Computed values

r²SCAN+rVV10 run on hydroxylated (101) face of α-cristobalite SiO2 with 4.9 OH nm⁻² present as single silanols, band of the Hf-O stretch of OH bonded to Hf (one mode per cell) at the reacting site after the step O-Hf(C5H5)(NMe2)(OH)* + H2O → O-Hf(C5H5)(OH)2* + HNMe2 (earlier: HfCp(NMe2)3 binds at O-H and loses NMe2 as HNMe2, then H2O replaces the grafted group's NMe2 with OH, releasing HNMe2), 1.6 nm² per periodic cell (remark: the product may have lower forms; less sure, as it couples to atoms that were held) finished: share of the named motion in the band = 72 %
r²SCAN+rVV10 run on hydrogen-terminated silicon (100)-(2×1) with one hydrogen atom at each end of every dimer, band of the umbrella of CH3 bonded to O (mixed with the antisymmetric deformation of CH3 bonded to C; antisymmetric deformation of CH3 bonded to O; one mode per cell) at the reacting site after the step Si-H* + Hf(MeCp)2Me(OMe) → Si-Hf(MeCp)2(OMe)* + CH4, 1.2 nm² per periodic cell (remark: the product may have lower forms) finished: share of the named motion in the band = 61 %